Computed values

Calculations on BO on the Al-terminated (110) surface of Al3Ti with r²SCAN+rVV10//rev-vdW-DF2 (remark: the same calculation in rev-vdW-DF2 missed its lab check) yield a formation energy referenced to gas-phase BH3, H2O and H2 of -1.88 eV.

Calculations on ScI2 on Al/Sc-terminated Al3Sc(111) with r²SCAN+rVV10//rev-vdW-DF2 (remark: the same calculation in rev-vdW-DF2 missed its lab check) yield a formation energy w.r.t. Sc(s) + HI(g) + H2(g) of -5.38 eV.

With HSE06 (relaxed in HSE06), we obtain for substitutional F on the O site in amorphous Ga-Zn-O (Ga:Zn = 1:5) (site: O, original coordination: 2 Ga (1.82, 1.84 Å) + 1 Zn (1.98 Å), Fermi level: CBM, reference states: ½F2 and ½O2) (remark: a learned potential made the glass; not checked against measurements; one site in one model) a ΔEf (charge +1) of -0.21 eV.

With RPBE//rev-vdW-DF2, we obtain for cyclo[C(CHC)CHCHCHCH] adsorbate on the Al-terminated (100) surface of RuAl (remark: the same calculation in rev-vdW-DF2 missed its lab check) a ΔEf [CH4(g)/H2(g) reference] of 10.10 eV.

With HSE06, we obtain for an O vacancy in amorphous In-Ga oxide (In:Ga = 2:1) (mean over 4 sites with 1 In + 2 Ga around the O site, Fermi level at the conduction band minimum, against ½O2) (remark: a learned potential made the glass; not checked against measurements) a ΔEf (charge +2) of 2.45 eV.

With optB88-vdW//rev-vdW-DF2, we obtain for SiH3SiHSiH3 on Si-precovered (8.8 nm⁻²), Si-terminated C54-TiSi2(111) (cell cross-section 1.36 nm^2) (remark: the same calculation in rev-vdW-DF2 missed its lab check on clean surfaces) a ΔEf [SiH4(g)/H2(g) reference] of -0.85 eV and a ΔΔE_ads vs. clean surface (positive = weaker binding) of -0.16 eV.

Calculations on CH3CH2CH2/Mo(111) with optB88-vdW//rev-vdW-DF2 (remark: the same calculation in rev-vdW-DF2 missed its lab check) yield a ΔEf [CH4(g)/H2(g) reference] of 1.15 eV.

Calculations on N_O in a-InGaZnO4 (cooling rate 3 K/ps) (EF at CBM, vs. ½N2 and ½O2, original O-site coordination: 1 Zn (1.98 Å) + 3 In (2.15, 2.17, 2.19 Å)) with HSE06 (remark: a learned potential made the glass; not checked against measurements, and a related check on crystals missed; a single hole may be bound too weakly; one site in one model) yield a ΔEf (charge 0) of 5.21 eV.

With rev-vdW-DF2, we obtain for SiCl2SiCl3 on the Si-terminated (110) surface of Mo3Si (remark: this method missed its lab check) a formation energy referenced to gas-phase HCl, SiH4 and H2 of -5.73 eV.

Calculations on Mo(cyclo[CCHCHCHCHCH]) adsorbed on Mo/N-terminated β-Mo2N(001) with optB88-vdW//rev-vdW-DF2 (remark: the same calculation in rev-vdW-DF2 missed its lab check) yield a formation energy w.r.t. Mo(s) + CH4(g) + H2(g) of 6.49 eV.

With r²SCAN+rVV10//rev-vdW-DF2, we obtain for CH3CH on Si/Ti-terminated Ti5Si3(0001) (remark: the same calculation in rev-vdW-DF2 missed its lab check; run without spin, with rev-vdW-DF2's change with spin added; the program warned about an electronic state) a ΔEf [CH4(g)/H2(g) reference] of 0.52 eV.

With rev-vdW-DF2, we obtain for CCHCC/Rh(211) (remark: this method missed its lab check) a ΔEf [CH4(g)/H2(g) reference] of 4.82 eV.

Calculations on CH2CCHC/Ru(0001) with optB88-vdW//rev-vdW-DF2 (remark: the same calculation in rev-vdW-DF2 missed its lab check) yield a ΔEf [CH4(g)/H2(g) reference] of 3.48 eV.

With r2SCAN, we obtain for near-interface oxygen vacancy in a-ZrO2/a-Al2O3 (a-Al2O3 side, 0.1 Å from interface 1, local coordination 1 Al + 2 Zr, Fermi level at the valence band maximum of a-ZrO2, O2 molecule reference) (remark: one site in one model; the defect moves or rebonds away from this site; not checked against measurements) a ΔEf, charge state +1 of 2.04 eV.

Calculations on nitrogen substituting for oxygen in amorphous indium gallium zinc oxide (In:Ga:Zn = 1:3:2) (replacing O that had bonds to Ga (1.79 Å), Zn (1.94 and 2.10 Å) and In (2.41 Å), n-type limit (EF at CBM), ½N2 and ½O2 reservoirs) with HSE06 (remark: a learned potential made the glass; not checked against measurements, and a related check on crystals missed; a single hole may be bound too weakly; one site in one model) yield a ΔEf (charge 0) of 4.90 eV.

Calculations on CHOH adsorbed on Ir(111) with rev-vdW-DF2 (remark: this method missed its lab check) yield a formation energy referenced to gas-phase CH4, H2O and H2 of 0.93 eV.

Calculations on SiH3SiHSiH3 on Ni/Si-terminated NiSi(111) with RPBE//rev-vdW-DF2 (remark: the same calculation in rev-vdW-DF2 missed its lab check) yield a ΔEf [SiH4(g)/H2(g) reference] of -0.31 eV.

With HSE06, we obtain for V_O containing one H in amorphous In_2Ga_1Zn_2O_x (mean over sites, EF = E_CBM, vs. ½O2 and ½H2) (remark: a learned potential made the glass; not checked against measurements; some of its traps are shallow in r2SCAN, and may ionise in a larger cell) a ΔEf (charge -1) of 4.59 eV.

Calculations on SiH2OC(CH3)(CHC(CH3)(O)) adsorbed at the Si-terminated (111) face of NiSi2 with rev-vdW-DF2 (remark: this method missed its lab check) yield a formation energy with CH4(g), H2O(g), SiH4(g) and H2(g) as reference species of 3.08 eV.

With HSE06 (relaxed in HSE06), we obtain for a N2 molecule at an interstitial site in amorphous InGaZnO with an In:Ga:Zn ratio of 1:4:1 (mean for sites next to voids, Fermi energy at the conduction band edge, with respect to gaseous N2) (remark: a learned potential made the glass; not checked against measurements; without dispersion) a ΔEf (charge 0) of 1.45 eV.

With DD-PBE0, we obtain for an interstitial O2 molecule in amorphous In-Ga-Zn oxide (In:Ga:Zn = 1:1:2) (at a site beside a void where it rests at charge 0 as a triplet O2 molecule, with O bonded to no metal, and O bonded to no metal, Fermi level at the conduction band minimum, against O2 gas) (remark: a learned potential made the glass; not checked against measurements, and a related check on crystals missed; without dispersion; one site in one model) a ΔEf (charge 0) of 0.51 eV, a ΔEf (charge -1) of -0.91 eV and a ΔEf (charge -2) of -1.48 eV.

With HSE06, we obtain for an O vacancy near the interface of m-HfO2(001) on a-SiO2 (6.2 Å into the amorphous SiO2 from interface 2, at a site bonded to 2 Si, Fermi level at the VBM of monoclinic HfO2, against O2 molecules) (remark: one site in one model; includes a wider rearrangement of the stack; not converged with the cell's size; not checked against measurements) a ΔEf, charge state +2 of 0.12 eV.

With optB88-vdW//rev-vdW-DF2, we obtain for the H adatom on Co/Si-terminated CoSi(100) at an initial O coverage of 7.7 nm⁻² (cell cross-section 1.17 nm^2) (remark: the same calculation in rev-vdW-DF2 missed its lab check on clean surfaces; the surface itself rearranges; the layer rearranges into a lower form than its reference; an adsorbed state may be short-lived; the layer has a lower arrangement that the search missed) an E_f [reference species: H2(g)] of -0.43 eV and a ΔΔE_ads vs. clean surface (positive = weaker binding) of -0.24 eV.

With r2SCAN, we obtain for a near-interface O vacancy in SiO2/4H-SiC(11-20) (3.9 Å into the amorphous SiO2 from interface 1, at a site bonded to 2 Si, Fermi level at the VBM of 4H-SiC, against O2 molecules) (remark: one site in one model; not converged with the cell's size; not checked against measurements) a ΔEf, charge state +2 of 7.35 eV.

With optB88-vdW//rev-vdW-DF2, we obtain for SiH2N(CH3)2 adsorbed on Si-terminated TiSi(210) (axes b < c < a) (remark: the same calculation in rev-vdW-DF2 missed its lab check) a formation energy with CH4(g), NH3(g), SiH4(g) and H2(g) as reference species of 0.00 eV.

Calculations on substitutional Cl on the O site in amorphous In-Ga-O (In:Ga = 1:5) (site: O, original coordination: 3 Ga (1.84, 1.84, 1.92 Å), Fermi level: CBM, reference states: ½Cl2 and ½O2) with r2SCAN (remark: a learned potential made the glass; not checked against measurements; one site in one model; includes a lasting rearrangement of the glass) yield a ΔEf (charge +1) of 2.54 eV and a ΔEf (charge -1) of 2.80 eV.

With DD-PBE0, we obtain for self-trapped holes (a peroxide at charge +2) in amorphous In-Ga-Zn oxide (In:Ga:Zn = 3:2:1) (on atoms within a few Å of an O site at the top of the valence band, originally bonded to Zn at 1.89 Å, Zn at 1.95 Å, In at 2.00 Å, Fermi level at the conduction band minimum, against the perfect film) (remark: a learned potential made the glass; not checked against measurements, and a related check on crystals missed; a single hole may be bound too weakly; one site in one model; a lower form of another sort isn't counted) a ΔEf (charge +1) of 2.51 eV.

With DD-PBE0, we obtain for interstitial Cl in amorphous In-Ga-Zn oxide (In:Ga:Zn = 2:2:1) (at a site where it rests at charge -1 as a chloride ion, with Cl bonded to Ga at 2.49 Å, In at 2.67 Å, In at 2.82 Å, In at 2.83 Å, Fermi level at the conduction band minimum, against ½Cl2) (remark: a learned potential made the glass; not checked against measurements; one site in one model) a ΔEf (charge -1) of -1.82 eV.

Calculations on hydrogen interstitial close to the amorphous HfO2/amorphous InGa3Zn2O8 interface (within amorphous InGa3Zn2O8, 1.2 Å off interface 2, attached to 1 O in charge state q = +1, to 2 Zn in charge state q = -1, electron chemical potential at the VBM of a-InGa3Zn2O8, H2 molecules as reference) with HISS (remark: one site in one model; not converged with the cell's size; not checked against measurements) yield a ΔEf, charge state -1 of 4.03 eV.

With optB88-vdW//rev-vdW-DF2, we obtain for CH3CH(CH2)NCHCNC adsorbed on Ni-terminated δ-Ni2Si(100) (axes b < a < c) (remark: the same calculation in rev-vdW-DF2 missed its lab check) a formation energy referenced to gas-phase CH4, NH3 and H2 of 7.65 eV.

Calculations on near-interfacial V_O in model 2 of an amorphous SiO2/InGaZnO4 bilayer, both layers amorphous (a-SiO2 side, 1.8 Å from interface 2, local coordination 1 In + 1 Si, Fermi level at the valence band maximum of a-InGaZnO4, O2 molecule reference) with HISS (remark: one site in one model; not checked against measurements) yield a ΔEf, charge state +1 of 2.04 eV and a ΔEf, charge state 0 of 4.92 eV.

With optB88-vdW//rev-vdW-DF2, we obtain for Rh(CH3CH(CH2)CH3)Cl2* on Al–Rh-terminated RhAl(110) (remark: the same calculation in rev-vdW-DF2 missed its lab check) a formation energy ΔEf with respect to solid rhodium and gaseous CH4, HCl and H2 of 0.62 eV.